1. TaNbV16N18 (P-6m2, #187): DFT-PBEsol formation energy from the elements -1.3 eV per atom